Simulation summary

Task: estimate the r²SCAN+rVV10 on rev-vdW-DF2 geometries result for an ordered monolayer of the phosphonic acid C12H27O3P (R-PO(OH)2 → RPO3* + H2, R = dodecyl) on bare Cu(111) (remark: this kind of calculation missed its lab check; at one density or more, includes a rearrangement of the surface; at one density or more, without spin, though the layer may be magnetic).
Answer: packing density with the lowest energy per molecule (out of 3.64, 4.55 and 5.21) 4.55 molecules/nm²